First-principles data

Q: What does hybrid DFT (HSE06) give for RuIrCu2Al8 [P422]?
A: The density of electronic states g(E) within roughly 0.4 eV on either side of the Fermi level is 0.359 states/eV per atom.